At the HISS level, Sr2Pd2Mn2Si3Ge (C2, No. 5) (remark: doubtful) shows an energy of mixing from SrPdMnGe2 and SrPdMnSi2 in the I-4m2 structure of -0.727 meV/atom.
At the DFT-PBEsol level, CaCu2Sn (P4/mmm) (on the lattice of CaPd2Sn) shows a resistivity times mean free path, ρλ (in the basal plane) of 10.99 10⁻¹⁶ Ω m² and a resistivity times mean free path, ρλ (along c) of 6.182 10⁻¹⁶ Ω m².
At the PBE0 level, ScGaAlN3 (I4mm, No. 107) ((110)-plane biaxial strain: +3%) shows a computed band gap of 2.8 eV.
At the DFT-r2SCAN level, Ag8Al (I4/mmm) (-3% biaxial strain in the (110) plane) shows a volume of 17 Å³ per atom.
At the DFT-PBEsol level, Ag2ZnPbTe4 (I-42m, No. 121) (4 GPa) shows a lowest optical phonon at the zone centre (negative if imaginary) of 15.35 cm⁻¹.
At the r²SCAN+SOC level, LaScTa2O8 (C2) (-2% biaxial strain in the (100) plane) shows an energy relative to the unstrained cell of 9.837 meV/atom and a mean in-plane stress, positive in tension of -6.597 GPa.
At the HISS level, Rb2CrBr4 (I4/mmm, No. 139) shows a volume of 35 Å³ per atom.
At the BLYP level, Zr4WCr (P4/mmm) shows a density of states within about 0.2 eV of the Fermi level of 1.580 states/eV per atom, a spin polarisation near the Fermi level of -13.03 % and a largest spin moment on one atom of 1.642 μB.